Calculated properties

* orthorhombic Hf₃Ti₂In (Cmmm, No. 65): r2SCAN longest distance from Ti to its first shell of neighbours 3.179 Å
* monoclinic NiAg₄Sn (C2/m, No. 12), lattice fixed to that of PdAg₄Sn: r2SCAN computed band gap 0.00 eV